DFT results

cubic SrTiO3 (Pm-3m, cubic), Mg dopant on a Sr site
functional: DFT (r2SCAN)
distance between Mg and its nearest neighbor O in the +2 charge state: 2.16 Å
off-center distance of the Mg dopant, charge state +2: 0.53 Å